Calculated properties

Compound  Symmetry  Functional  Remark  Result
InGaAl2O6  Cm, monoclinic  PBE  -  hole eff. mass (directional harmonic avg.) 2.748 m_0
GeSi2O6  C222  PBE  doubtful  hole eff. mass (directional harmonic avg.) 3.123 m_0
HfSiC2  P3m1, trigonal  r2SCAN  -  hole eff. mass (directional harmonic avg.) 1.053 m_0
CsRbPt3S4  Fmm2, orthorhombic  RPBE  doubtful: it relaxed to a cell whose proportions differ from the given one's by over 8%  hole eff. mass (directional harmonic avg.) 2.609 m_0; alloy formation enthalpy from the Fmmm parent compounds Cs2Pt3S4 and Rb2Pt3S4 0.048 meV/atom
InGa2AlP4  Amm2  PW91  -  hole eff. mass (directional harmonic avg.) 0.243 m_0
CdZn3O4  Pm, monoclinic  LDA  -  hole eff. mass (directional harmonic avg.) 0.327 m_0
BiInSe3  C2/m  LDA  doubtful  hole eff. mass (directional harmonic avg.) 0.572 m_0
Cs2Pb2Cl3I2Br  Pmmm, orthorhombic  LDA  -  hole eff. mass (directional harmonic avg.) 0.122 m_0